Calculated properties

Q: What does rVV10 give for LaY₃Zn₃Ga (R3m, #160) (remark: doubtful: it includes the strain energy of another functional's geometry)?
A: The energy relative to the composition-weighted average of La₄Zn₃Ga and Y₄Zn₃Ga in their R3̄m forms is 19.43 meV per atom.

Q: What does LDA give for the (101̄0) Nb₂C surface (P3̄m1, #164) (10.8 Å thick film)?
A: The density of states within about 0.2 eV of the Fermi energy is 0.717 states/eV per atom.

Task: estimate the LDA result for W-site Zr in WP₂ (Cmc2₁, #36) (1 out of 12).
Answer: density of states within about 0.4 eV of the Fermi energy 0.209 states/eV per atom

Q: What does HSE12s give for an atomically thin sheet of V₂MoS₆ (C2/m, #12) (1 monolayer)?
A: The calculated energy gap is 0.0 eV.

Task: estimate the HSE12s result for the (101) Zr₃NbCu₂ surface (P4/mmm, #123) (9.3 Å thick film).
Answer: calculated energy gap 0.0 eV

Task: estimate the HSE result for the (110) Sc₅NiAg₄ surface (P4/mmm, #123) (6.9 Å thick film).
Answer: calculated energy gap 0.0 eV

Task: estimate the r²SCAN result for a neutral Zn monovacancy (site 2 of 6) in Mg₃Zn₈Ga (Cm, #8) (36-atom supercell, elemental reference states).
Answer: E_f 0.4 eV

Q: What does MACE-MPA-0 (machine-learned potential) give for the (100) Fe₂CoPdNi₂ surface (C2/m, #12) (15.1 Å thick film)?
A: The surface energy is 2.0 J/m2.

Q: What does GGA-PBEsol give for Bi substituting for Si (6-fold site) in Yb3Cu4Si4 (C2/m) (1 in 12) (remark: doubtful: two programs disagree under PBEsol)?
A: The ΔE_sub is 0.6 eV.

Q: What does MS0 give for a (112̄0)-oriented slab of Zr₂Zn₂GaAl (about 8 Å thick, with indium in place of the outermost aluminum)?
A: The electron work function is 4.5 eV.

Task: estimate the CAM-B3LYP result for MgAsSe₃ (R3̄, #148).
Answer: calculated energy gap 5.2 eV

Q: What does r²SCAN give for the (110) Ti₂TaMn surface (P4/mmm, #123) (16.8 Å thick film)?
A: The electron work function is 4.5 eV.

Task: estimate the r²SCAN result for BaIr₂BAs (I4mm, #107).
Answer: E_f -0.7 eV per atom

Task: estimate the r²SCAN result for Sr₂MnPt₇P₃ (F222, #22).
Answer: cell parameter a 5.783 Å, unit cell dimension b 5.801 Å and c lattice constant 27.05 Å

Task: estimate the r²SCAN result for VPtS₄ (C2/m, #12).
Answer: density of states within about 0.4 eV of the Fermi energy 0.301 states/eV per atom, spin polarization near the Fermi level 60.05 % and highest spin moment of any atom 1.164 Bohr magnetons

Q: What does SevenNet-0 (machine-learned potential) give for the (110) CoPt₅Ni₄ surface (P4/mmm, #123) (3.8 Å thick film)?
A: The surface energy is 1.9 J/m2.

Q: What does GGA-PBEsol give for Lu-site Er in fergusonite LuNbO₄ (C2/c, #15) (1 out of 4)?
A: The ΔE_sub is 0.5 eV.

Task: estimate the GGA-PBEsol result for the (010) Y₂ScN₃ surface (Immm, #71) (9.5 Å thick film) (remark: doubtful: the gap is so narrow that the bands may be crossed or inverted).
Answer: calculated minimum direct band gap 0.098 eV

Task: estimate the GGA-PBEsol result for a (110)-oriented slab of Y₄RuCu₃ (about 7 Å thick, with nickel in place of the outermost copper).
Answer: electron work function 3.5 eV

Task: estimate the GAM result for BiSbAs₂Se₂ (C2/m, #12) (remark: doubtful: it includes the strain energy of another functional's geometry).
Answer: energy relative to the composition-weighted average of BiAsSe and SbAsSe in their C2/m forms -1.680 meV per atom

Q: What does r²SCAN give for a neutral Ni vacancy in MnNi2Zn (P4/mmm) (32-atom cell)?
A: The average outward movement of the atoms coordinating the defect site is -0.018 Å and the maximum displacement of a host atom from its unrelaxed position is 0.066 Å.

Q: What does rVV10 give for ReOF₂ (C2/m, #12)?
A: The density of states within about 0.2 eV of the Fermi energy is 0.253 states/eV per atom.

Q: What does r²SCAN give for a (001)-oriented slab of Mn₂Zn₅ (~10 Å thick ({11-23} of the parent hexagonal lattice)) (remark: not the ground state; doubtful)?
A: The electron work function is 3.9 eV.

Task: estimate the r²SCAN result for BaAlInPo4 (I222).
Answer: volume 40 Å³/atom

Task: estimate the PET-OMat-S (machine-learned potential) result for the (100) surface of KLiZnTe2 (I-4m2) (17.3 Å film).
Answer: surface energy 0.3 J/m2

Q: What does r²SCAN give for the (112̄0) Au₂Sn₃ surface (R3̄c, #167) (10.9 Å thick film)?
A: The electron work function is 4.3 eV.

Task: estimate the GGA-PBEsol result for Ti₅RuFe₄ (P4/mmm, #123).
Answer: density of states within about 0.4 eV of the Fermi energy 0.475 states/eV per atom

Task: estimate the HSE result for Mn6Cu5AuGa6 (P-62m) (middle pair) (remark: doubtful: it includes the strain energy of another functional's geometry).
Answer: energy of the pair relative to the two isolated defects -0.010 eV

Q: What does GGA-PBEsol give for CuGa₂AsTe₂ (I4̄m2, #119)?
A: The E_f is -0.2 eV per atom.

Q: What does PET-OMat-S (machine-learned potential) give for In₂AlGaSe₄ (P1, #1)?
A: The bulk elastic modulus is 11 GPa.

Task: estimate the GGA-PBEsol result for the (100) surface of MgGa2Al2 (I4/mmm) (6.2 Å film).
Answer: density of states within about 0.2 eV of the Fermi energy 0.400 states/eV per atom

Q: What does HSE12 give for the (11-20) surface of KAcSeTe (R3m) (9.3 Å film)?
A: The calculated minimum direct band gap is 3.055 eV.